At the DFT-PBEsol level, SrCaPt2Ga (#44) shows a lowest optical phonon frequency at Γ (imaginary shown as negative) of 83.32 cm⁻¹.

According to DFT-PBEsol, Na2CdGeSe4 (I-4) has a formation energy from the elements of -0.7 eV/atom.

According to AM05, chalcopyrite ZnSiP2 has a V/N of 19 Å³ per atom.

At the DFT (r2SCAN) level, BaTa2As2O11 (R-3m) shows an electron effective mass m* of 0.70 mₑ.